At the scalar-relativistic ωB97M-V level, a neutral Ca atom interacting with a neutral Zn atom in vacuum (zero of energy at infinitely separated atoms, lowest electronic state obtained) (remark: not checked against measurements) shows an interatomic potential energy U(r) at r = 3 Å of 0.200 eV and an interatomic potential energy U(r) at r = 3.25 Å of 0.048 eV. At the scalar-relativistic Hartree-Fock level, an isolated pair of neutral Rb and Lu atoms (lowest electronic state found, relative to the separate atoms) (remark: not checked against measurements) shows an interatomic potential energy U(r) at r = 1.4 Å of 50.41 eV, an interatomic potential energy U(r) at r = 1.5 Å of 36.27 eV, an interatomic potential energy U(r) at r = 1.6 Å of 26.48 eV, an interatomic potential energy U(r) at r = 1.8 Å of 14.59 eV, an interatomic potential energy U(r) at r = 2 Å of 8.326 eV and an interatomic potential energy U(r) at r = 2.2 Å of 4.867 eV. At the scalar-relativistic ωB97M-V level, a neutral N atom interacting with a neutral Si atom in vacuum (zero of energy at infinitely separated atoms, lowest electronic state obtained) (remark: not checked against measurements; the basis may hold a barely bound electron too tightly) shows an interatomic potential energy U(r) at r = 0.15 Å of 3889.0 eV. According to scalar-relativistic PBE0, a neutral H atom interacting with a neutral Te atom in vacuum (zero of energy at infinitely separated atoms, lowest electronic state obtained) (remark: not checked against measurements) has an interatomic potential energy U(r) at r = 0.05 Å of 9689.1 eV, an interatomic potential energy U(r) at r = 0.07 Å of 6046.6 eV, an interatomic potential energy U(r) at r = 0.1 Å of 3509.1 eV, an interatomic potential energy U(r) at r = 0.125 Å of 2427.1 eV, an interatomic potential energy U(r) at r = 0.15 Å of 1772.3 eV and an interatomic potential energy U(r) at r = 0.2 Å of 1058.7 eV. At the scalar-relativistic CCSD(T) level, a neutral O atom interacting with a neutral Y atom in vacuum (zero of energy at infinitely separated atoms, lowest electronic state obtained) (remark: not checked against measurements) shows an interatomic potential energy U(r) at r = 1.3 Å of 2.447 eV, an interatomic potential energy U(r) at r = 1.4 Å of -1.920 eV and an interatomic potential energy U(r) at r = 1.5 Å of -4.621 eV. At the scalar-relativistic ωB97M-V level, a neutral Mg atom interacting with a neutral Ga atom in vacuum (zero of energy at infinitely separated atoms, lowest electronic state obtained) (remark: not checked against measurements) shows an interatomic potential energy U(r) at r = 1.8 Å of 4.121 eV, an interatomic potential energy U(r) at r = 2 Å of 1.934 eV, an interatomic potential energy U(r) at r = 2.2 Å of 0.753 eV, an interatomic potential energy U(r) at r = 2.4 Å of 0.150 eV and an interatomic potential energy U(r) at r = 2.6 Å of -0.130 eV. At the scalar-relativistic Hartree-Fock level, a neutral Mg atom interacting with a neutral Co atom in vacuum (zero of energy at infinitely separated atoms, lowest electronic state obtained) (remark: not checked against measurements) shows an interatomic potential energy U(r) at r = 0.45 Å of 879.9 eV, an interatomic potential energy U(r) at r = 0.5 Å of 647.7 eV, an interatomic potential energy U(r) at r = 0.6 Å of 376.2 eV, an interatomic potential energy U(r) at r = 0.7 Å of 233.4 eV, an interatomic potential energy U(r) at r = 0.8 Å of 146.8 eV and an interatomic potential energy U(r) at r = 0.9 Å of 91.35 eV. At the scalar-relativistic Hartree-Fock level, a neutral Ca atom interacting with a neutral Tc atom in vacuum (zero of energy at infinitely separated atoms, lowest electronic state obtained) (remark: not checked against measurements) shows an interatomic potential energy U(r) at r = 2 Å of 4.059 eV and an interatomic potential energy U(r) at r = 2.2 Å of 2.903 eV. At the scalar-relativistic PBE0 level, a neutral N atom interacting with a neutral Re atom in vacuum (zero of energy at infinitely separated atoms, lowest electronic state obtained) (remark: not checked against measurements) shows an interatomic potential energy U(r) at r = 0.5 Å of 781.5 eV, an interatomic potential energy U(r) at r = 0.6 Å of 429.2 eV and an interatomic potential energy U(r) at r = 0.7 Å of 240.0 eV. According to scalar-relativistic PBE0, an isolated pair of neutral Zn and Hg atoms (lowest electronic state found, relative to the separate atoms) (remark: not checked against measurements) has an interatomic potential energy U(r) at r = 2.4 Å of 0.525 eV, an interatomic potential energy U(r) at r = 2.6 Å of 0.199 eV and an interatomic potential energy U(r) at r = 2.8 Å of 0.054 eV. At the scalar-relativistic r²SCAN level, an isolated pair of neutral P and Pt atoms (lowest electronic state found, relative to the separate atoms) (remark: not checked against measurements) shows an interatomic potential energy U(r) at r = 0.6 Å of 914.0 eV, an interatomic potential energy U(r) at r = 0.7 Å of 541.0 eV, an interatomic potential energy U(r) at r = 0.8 Å of 330.6 eV and an interatomic potential energy U(r) at r = 0.9 Å of 202.6 eV. According to scalar-relativistic LDA, a neutral Y atom interacting with a neutral Xe atom in vacuum (zero of energy at infinitely separated atoms, lowest electronic state obtained) (remark: not checked against measurements) has an interatomic potential energy U(r) at r = 2.4 Å of 1.659 eV, an interatomic potential energy U(r) at r = 2.6 Å of 0.659 eV, an interatomic potential energy U(r) at r = 2.8 Å of 0.208 eV, an interatomic potential energy U(r) at r = 3 Å of 0.013 eV, an interatomic potential energy U(r) at r = 3.25 Å of -0.078 eV and an interatomic potential energy U(r) at r = 3.5 Å of -0.105 eV. According to scalar-relativistic MP2, a neutral Ga atom interacting with a neutral Nb atom in vacuum (zero of energy at infinitely separated atoms, lowest electronic state obtained) (remark: not checked against measurements; less sure, as one determinant describes the pair poorly) has an interatomic potential energy U(r) at r = 1.5 Å of 15.94 eV, an interatomic potential energy U(r) at r = 1.6 Å of 9.851 eV and an interatomic potential energy U(r) at r = 1.8 Å of 3.005 eV. At the scalar-relativistic Hartree-Fock level, an isolated pair of neutral Cd and Lu atoms (lowest electronic state found, relative to the separate atoms) (remark: not checked against measurements) shows an interatomic potential energy U(r) at r = 2.6 Å of 0.882 eV and an interatomic potential energy U(r) at r = 2.8 Å of 0.350 eV. At the scalar-relativistic Hartree-Fock level, an isolated pair of neutral Sc and Ir atoms (lowest electronic state found, relative to the separate atoms) (remark: not checked against measurements; lacks spin-orbit coupling, which matters here) shows an interatomic potential energy U(r) at r = 1.6 Å of 6.109 eV and an interatomic potential energy U(r) at r = 1.8 Å of 2.153 eV. At the scalar-relativistic CCSD(T) level, a neutral Se atom interacting with a neutral Os atom in vacuum (zero of energy at infinitely separated atoms, lowest electronic state obtained) (remark: not checked against measurements) shows an interatomic potential energy U(r) at r = 0.5 Å of 3056.8 eV, an interatomic potential energy U(r) at r = 0.6 Å of 1594.7 eV, an interatomic potential energy U(r) at r = 0.7 Å of 889.2 eV, an interatomic potential energy U(r) at r = 0.8 Å of 528.2 eV, an interatomic potential energy U(r) at r = 0.9 Å of 325.5 eV and an interatomic potential energy U(r) at r = 1 Å of 204.0 eV. According to scalar-relativistic PBE0, a neutral Hf atom interacting with a neutral Au atom in vacuum (zero of energy at infinitely separated atoms, lowest electronic state obtained) (remark: not checked against measurements) has an interatomic potential energy U(r) at r = 1 Å of 297.4 eV. According to scalar-relativistic CCSD(T), a neutral Cs atom interacting with a neutral Au atom in vacuum (zero of energy at infinitely separated atoms, lowest electronic state obtained) (remark: not checked against measurements) has an interatomic potential energy U(r) at r = 1.8 Å of 10.67 eV, an interatomic potential energy U(r) at r = 2 Å of 3.573 eV, an interatomic potential energy U(r) at r = 2.2 Å of 0.263 eV and an interatomic potential energy U(r) at r = 2.4 Å of -1.361 eV. According to scalar-relativistic ωB97M-V, a neutral Na atom interacting with a neutral Ga atom in vacuum (zero of energy at infinitely separated atoms, lowest electronic state obtained) (remark: not checked against measurements) has an interatomic potential energy U(r) at r = 1 Å of 55.11 eV, an interatomic potential energy U(r) at r = 1.1 Å of 35.18 eV, an interatomic potential energy U(r) at r = 1.2 Å of 23.28 eV, an interatomic potential energy U(r) at r = 1.3 Å of 15.92 eV, an interatomic potential energy U(r) at r = 1.4 Å of 11.18 eV and an interatomic potential energy U(r) at r = 1.5 Å of 8.000 eV. According to scalar-relativistic LDA, a neutral Cl atom interacting with a neutral Tc atom in vacuum (zero of energy at infinitely separated atoms, lowest electronic state obtained) (remark: not checked against measurements) has an interatomic potential energy U(r) at r = 1.2 Å of 40.30 eV, an interatomic potential energy U(r) at r = 1.3 Å of 24.19 eV, an interatomic potential energy U(r) at r = 1.4 Å of 13.95 eV, an interatomic potential energy U(r) at r = 1.5 Å of 7.164 eV, an interatomic potential energy U(r) at r = 1.6 Å of 2.379 eV and an interatomic potential energy U(r) at r = 1.8 Å of -2.641 eV. At the scalar-relativistic LDA level, a neutral Rb atom interacting with a neutral Zr atom in vacuum (zero of energy at infinitely separated atoms, lowest electronic state obtained) (remark: not checked against measurements) shows an interatomic potential energy U(r) at r = 0.7 Å of 726.7 eV, an interatomic potential energy U(r) at r = 0.8 Å of 459.6 eV, an interatomic potential energy U(r) at r = 0.9 Å of 299.8 eV, an interatomic potential energy U(r) at r = 1 Å of 198.2 eV, an interatomic potential energy U(r) at r = 1.1 Å of 132.6 eV and an interatomic potential energy U(r) at r = 1.2 Å of 89.45 eV. According to scalar-relativistic r²SCAN, a neutral V atom interacting with a neutral Br atom in vacuum (zero of energy at infinitely separated atoms, lowest electronic state obtained) (remark: not checked against measurements) has an interatomic potential energy U(r) at r = 0.6 Å of 762.4 eV, an interatomic potential energy U(r) at r = 0.7 Å of 467.3 eV and an interatomic potential energy U(r) at r = 0.8 Å of 293.5 eV. At the scalar-relativistic PBE0 level, an isolated pair of neutral Sb and La atoms (lowest electronic state found, relative to the separate atoms) (remark: not checked against measurements) shows an interatomic potential energy U(r) at r = 0.35 Å of 10245.2 eV, an interatomic potential energy U(r) at r = 0.4 Å of 7131.3 eV, an interatomic potential energy U(r) at r = 0.45 Å of 5099.8 eV, an interatomic potential energy U(r) at r = 0.5 Å of 3732.8 eV, an interatomic potential energy U(r) at r = 0.6 Å of 2047.5 eV and an interatomic potential energy U(r) at r = 0.7 Å of 1224.8 eV. At the scalar-relativistic PBE0 level, an isolated pair of neutral As and Ta atoms (lowest electronic state found, relative to the separate atoms) (remark: not checked against measurements; lacks spin-orbit coupling, which matters here) shows an interatomic potential energy U(r) at r = 1.6 Å of 10.28 eV, an interatomic potential energy U(r) at r = 1.8 Å of 0.968 eV, an interatomic potential energy U(r) at r = 2 Å of -2.669 eV and an interatomic potential energy U(r) at r = 2.2 Å of -3.566 eV.